Computed values

| crystal | space group | case | theory | remark | calculated gap between filled and empty levels [eV] |
|---|---|---|---|---|---|
| titanium sulfide (TiS2) | I41/amd, No. 141 | Bi-on-Ti substitution (BiTi), sublattice concentration 1/8 | GFN1-xTB (tight binding) | - | 0.000 |
| huntite-type Al3ErB4O12 | - | - | DFT (PBEsol) | doubtful | 0.520 |
| Hg3SeTe2 | P3m1, No. 156 | I-on-Te substitution (ITe) (site 3 of 4), sublattice concentration 1/16 | r²SCAN+D3(BJ)-ATM | - | 0.000 |
| platinum sulfide (PtS) | P42/m, No. 84 | Cu-on-Pt substitution (CuPt) (site 2 of 3), sublattice concentration 1/16 | optB88-vdW | - | 0.000 |